Computed values

In experiments on unstrained Ca (Fm-3m), the resistivity is 3.5 μΩ cm (293 K). Within GGA-PBEsol, α-Ca ((111) in-plane biaxial strain of +1%) is found to have a phonon-limited in-plane resistivity ρ$_{ab}$ at room temperature of 9.048 μΩ-cm and an electron MFP at room temperature of 16.59 nm. HfV$_{3}$N$_{4}$ (space group P4/mmm, No. 123) was studied in SevenNet-0 (machine-learned potential), where its elastic constant C$_{11}$ equals 340.6 GPa, its elastic constant C$_{12}$ equals 326.7 GPa, its elastic constant C$_{13}$ equals 265.9 GPa, its elastic constant C$_{33}$ equals 503.1 GPa and its elastic constant C$_{44}$ equals -79.56 GPa. GaAlN2 (space group P4/mmm) (+1.2% biaxial strain in the (001) plane) was studied in HSE06@PBE, where its computed smallest direct gap equals 3.140 eV. In the lab, unstrained TiN (Fm-3m) shows a plasma energy of 7 eV. Within GGA-PBE, TiN (-2.4% axial strain in the [110] direction) is found to have a N(E) within ~0.2 eV of E$_{F}$ of 0.424 states/eV per atom, a mean Fermi velocity ⟨v$_{F}$⟩ of 6.931 10⁵ m/s, an intraband plasma frequency ω$_{p}$ (isotropic average) of 7.691 eV, a ρ × λ (directional average) of 6.033 10⁻¹⁶ Ω m², a strain-induced change in total energy of 7.863 meV/atom and a uniaxial stress (+ tensile, − compressive) of -11.11 GPa.